- monoclinic Hf2N2O [C2/m, #12]: WC (remark: doubtful: it includes the strain energy of another functional's geometry) ΔE (vs. C2/c phase) -15.97 meV/atom
- stishovite (SiO2): GGA-PBEsol (remark: doubtful) ΔE (vs. C2/c phase) 58.00 meV/atom
- GeO2 [I41/amd]: PW91 ΔE (vs. C2/c phase) -12.84 meV/atom
- R-Nb2O5 [C2/m, #12]: GGA-PBE (remark: doubtful: it includes the strain energy of another functional's geometry) ΔE (vs. C2/c phase) -15.33 meV/atom
- orthorhombic Ta2O5 [Cmmm, #65]: SevenNet-0 (machine-learned potential) ΔE (vs. C2/c phase) -13.50 meV/atom
- paraelectric LiNbO3 [R-3c]: WC ΔE (vs. C2/c phase) -29.29 meV/atom
- rammelsbergite (NiAs2): LDA (VWN) (remark: doubtful: it includes the strain energy of another functional's geometry) ΔE (vs. C2/c phase) -146.1 meV/atom
- ilmenite-type MgGeO3 [R-3]: r2SCAN meta-GGA (remark: doubtful: it includes the strain energy of another functional's geometry) ΔE (vs. C2/c phase) -1.42 meV/atom
- cubic SbO2 [Fm-3m, #225]: PBE+D3 (remark: doubtful: it includes the strain energy of another functional's geometry) ΔE (vs. C2/c phase) 376.7 meV/atom
- epsilon-VPO5 [Cc]: PET-OMat-S+D3(BJ) (machine-learned potential) ΔE (vs. C2/c phase) -41.24 meV/atom